Calculated properties

Q: What does r²SCAN+rVV10 give for delafossite CuAlO2 [R-3m] (+3% biaxial strain in the (10-10) plane, other dimensions held)?
A: The E$_{strain}$ is 28.29 meV per atom and the average in-plane normal stress (+ tensile, − compressive) is 14.26 GPa.

Q: What does PBEsol give for orthorhombic MnCoRhSn [Pmmm]?
A: The E$_{f}$ is -0.15 eV atom⁻¹.

Q: What does HSE12s give for Cd3HgS3Se [Pm]?
A: The polycrystalline shear modulus in the Voigt-Reuss-Hill approximation is 18.16 GPa, the VRH-averaged elastic modulus E is 49.35 GPa, the Voigt-Reuss-Hill Poisson ratio ν$_{VRH}$ is 0.359, the polycrystalline longitudinal sound velocity is 3.832 km/s, the polycrystalline transverse sound velocity is 1.799 km/s and the θ$_{D}$ from the mean sound velocity is 202.6 K.

Q: What does PET-MAD-S 1.6+D3(BJ) (machine-learned potential) give for trigonal AlAsSiSe [P3m1] (+2% uniaxial strain along [11-20])?
A: The atomic volume is 23.8 Å3/atom.

Task: estimate the MACE-MPA-0 (machine-learned potential) result for orthorhombic Co$_{3}$NiCu$_{2}$Sn$_{2}$ [Fmmm].
Answer: atomic volume 13.2 Å3/atom

Task: estimate the PBEsol result for C49 zirconium disilicide (+3% uniaxial strain along [100]).
Answer: electronic density of states near the Fermi level (within about 0.2 eV) 0.262 states/eV per atom, E$_{strain}$ 8.944 meV per atom and axial stress under uniaxial loading (tensile positive) 5.779 GPa

Q: What does r²SCAN+D4 give for monoclinic Cu$_{4}$AlGaS$_{6}$ [Cm] (+2.4% biaxial strain in the (001) plane)?
A: The electronic density of states near the Fermi level (within about 0.4 eV) is 0.524 states/eV per atom, the E$_{strain}$ is 9.987 meV per atom and the average in-plane normal stress (+ tensile, − compressive) is 3.686 GPa.

Task: estimate the RPA@r²SCAN result for tetragonal CaNiGeSi$_{2}$ [I4mm].
Answer: E$_{f}$ -0.36 eV atom⁻¹

Task: estimate the PET-OMAD-S+D3(BJ) (machine-learned potential) result for hexagonal Mg$_{3}$BAsO$_{3}$ [P6$_{3}$/mmc].
Answer: atomic volume 13.1 Å3/atom

Task: estimate the r²SCAN+D3(BJ) result for CaCu2GaGe [I4mm].
Answer: atomic volume 17.0 Å3/atom

Q: What does PBEsol give for Sc2Se3 [Pnma]?
A: The polycrystalline shear modulus in the Voigt-Reuss-Hill approximation is 31.79 GPa, the VRH-averaged elastic modulus E is 83.97 GPa, the Voigt-Reuss-Hill Poisson ratio ν$_{VRH}$ is 0.321, the polycrystalline longitudinal sound velocity is 4.769 km/s, the polycrystalline transverse sound velocity is 2.449 km/s and the θ$_{D}$ from the mean sound velocity is 298.5 K.

Task: estimate the LDA result for cubic TiRhAs [F$\bar{4}$3m].
Answer: E$_{f}$ -0.91 eV atom⁻¹

Q: What does HSE06 give for tetragonal Hf$_{2}$Ge [I4/mcm]?
A: The atomic volume is 19.3 Å3/atom.

Task: estimate the rev-vdW-DF2 result for MgAl2Se4 [R-3m].
Answer: atomic volume 24.2 Å3/atom

Q: What does PBEsol give for orthorhombic Y$_{5}$AlN$_{6}$ [Cmmm] (on the lattice of Sc5AlN6)?
A: The electronic density of states near the Fermi level (within about 0.4 eV) is 0.104 states/eV per atom.

Q: What does RPA@r²SCAN give for Mg3TaIr4 [P4/mmm]?
A: The E$_{f}$ is -0.56 eV atom⁻¹.

Q: What does r²SCANh give for wolframite-type indium vanadate [P2/c]?
A: The computed minimum direct band gap is 2.790 eV.

Q: What does PET-OMat-S (machine-learned potential) give for LaAuGa6 [P4/mmm] (+2% biaxial strain in the (100) plane, other dimensions held)?
A: The lowest Γ-point phonon frequency excluding acoustic modes (imaginary reported as negative) is 47.63 cm⁻¹.

Task: estimate the HSE06 result for SrZn2As2 [P-3m1].
Answer: computed minimum direct band gap 1.179 eV

Q: What does r²SCAN give for HfCoGe2 [P4/nmm]?
A: The length of lattice vector a is 3.773 angstrom, the length of lattice vector c is 8.773 angstrom, the D$_{calc}$ is 10.18 g/cm3 and the average nearest-neighbour interatomic distance is 2.536 angstrom.

Task: estimate the PBEsol result for MgZnAl [I4mm].
Answer: atomic volume 17.1 Å3/atom

Q: What does r²SCAN give for tetragonal Co$_{4}$Zn [I4/m] (at 8 GPa)?
A: The electronic density of states near the Fermi level (within about 0.2 eV) is 0.678 states/eV per atom, the spin polarisation in the vicinity of the Fermi level is -59.58 % and the largest local spin magnetic moment μ$_{spin}$ is 1.810 μB.

Task: estimate the PBEsol result for tetragonal Mg$_{6}$CdZnTe$_{8}$ [P4/mmm].
Answer: lowest Γ-point phonon frequency excluding acoustic modes (imaginary reported as negative) -43.44 cm⁻¹

Q: What does r²SCAN give for tetragonal La$_{3}$FeSb [P4mm]?
A: The lowest Γ-point phonon frequency excluding acoustic modes (imaginary reported as negative) is 51.81 cm⁻¹.

Task: estimate the PET-OMat-S (machine-learned potential) result for cubic Co$_{4}$Ti$_{3}$Al [Im$\bar{3}$m] (remark: without LO-TO splitting).
Answer: highest Γ-point phonon frequency 319 cm⁻¹

Task: estimate the PBEsol result for monoclinic Sr$_{2}$Ge$_{4}$Sb$_{3}$As [Cm].
Answer: mean first-shell distance at the Ge site 2.847 angstrom

Q: What does PET-OMAD-S (machine-learned potential) give for trigonal Ti$_{3}$VC$_{2}$Sn$_{2}$ [P3m1]?
A: The atomic volume is 14.1 Å3/atom.

Task: estimate the optB88-vdW result for Ba2AuAs [Fm-3m].
Answer: atomic volume 31.5 Å3/atom

Task: estimate the PBEsol result for monoclinic Nb$_{5}$Pt [C2/m] (remark: without LO-TO splitting).
Answer: highest Γ-point phonon frequency 243 cm⁻¹

Task: estimate the r²SCAN result for monoclinic Ca$_{2}$Sc$_{2}$O$_{5}$ [C2/m].
Answer: mean Ca-site bond distance (CN = 7) 2.443 angstrom

Task: estimate the LDA result for monoclinic BaSr$_{3}$Mg$_{2}$P$_{4}$ [Cm] (remark: doubtful: it includes the strain energy of another functional's geometry).
Answer: E$_{f}$ -1.06 eV atom⁻¹

Q: What does PBEsol give for orthorhombic CaCdZn$_{2}$Se$_{4}$ [Pmm2]?
A: The hole effective mass (harmonic mean over directions) is 0.762 m₀.